Relaxed structures from a DFT study of the gas-phase ligand exchange RuOF4 + SiH2Cl2 → RuOClF3 + SiH2ClF

They can include metastable forms and fragments. Learned potentials proposed many of the starting structures.

The reactants' complex (2 Cl, 4 F, 2 H, 1 O, 1 Ru and 1 Si atoms, singlet), relaxed in ωB97X-D3(BJ):
11
pbc="F F F"
Ru 0.725 -0.78 1.651
F 1.818 -2.142 2.194
F -0.878 -0.521 0.789
F 1.279 -1.299 -0.013
F -0.353 -1.399 2.992
O 1.364 0.604 2.06
Cl 0.515 2.006 -0.779
Si -0.869 0.973 -1.889
H -2.161 1.02 -1.186
H -0.363 -0.385 -2.135
Cl -1.076 1.924 -3.684
